{"compound": "amorphous InGaZnO4", "system": "24 In atoms, defect-free, quenched sample 3", "method": "HSE06 on r2SCAN geometries", "remark": "such values missed their lab check, which had only other elements; a learned potential made the glass", "mean abs(C_Q) of In-115 over all sites [MHz]": 213, "⟨abs(C_Q)⟩ of ¹¹⁵In over the 12 sites with 5 In–O bonds each [MHz]": 207, "⟨abs(C_Q)⟩ of ¹¹⁵In over the 12 sites with 6 In–O bonds each [MHz]": 218}